Computed values

According to TASK, interstitial O near SiO2 on Si-strained Si0.75Ge0.25(001) (1.2 Å into the Si0.75Ge0.25 from interface 2, bonded to 2 Si at charge 0) (remark: one site in one model; shallow levels aren't counted) has a defect charge q stable over the whole Si0.75Ge0.25 bandgap of 0.00 e.